DFT results

LaPdGa6 (P4/mmm); r2SCAN; theoretical density: 7.26 g/cm^3; ΔE vs. competing phases: -19 meV atom⁻¹; cohesive energy of the solid: 3.71 eV atom⁻¹; total density of states (TDOS) at E_F: 0.29 per eV per atom